Calculated properties

Cl-adsorbed InP(110) (θ = 2.7 Cl/nm², initially adsorbate-free surface), 1.47 nm² surface cell by r2SCAN+rVV10 (remark: a rebuilt layer, which a real surface needn't reach; this method missed its lab check on level shifts) -> highest occupied state of the slab's upper half relative to the vacuum level -6.28 eV, E_CBM − E_vac for the slab's top half -4.90 eV
SiH3N(CH3)2 adsorbed on Ni/Si-terminated NiSi(010) (axes b < a < c) by detailed balance with unit sticking on rev-vdW-DF2 (remark: this method missed its lab check on binding energies; some starts fell apart, so it may be short-lived) -> log10 of the desorption rate constant in s⁻¹ at 200 °C 1.1, log10 of the desorption rate constant in s⁻¹ at 300 °C 4.2, log10 of the desorption rate constant in s⁻¹ at 400 °C 6.4